Calculated properties

crystal & space group & case & method & result \\
\hline
CdZnGeO$_4$ & #8 & nitrogen at the oxygen position ($\mathrm{N_{O}}$) (site 4 of 8), 12.5% N & DFT (r2SCAN) & lattice parameter a 16.96 Å; lattice parameter b 3.218 Å; lattice parameter c 6.114 Å; avg. dopant–NN distance (4 neighbors) 2.025 Å; volume change per atom 0.592 % \\
Ac3La & Pm-3m & - & DFT (r2SCAN) & mean atomic volume 44 Å³ per atom \\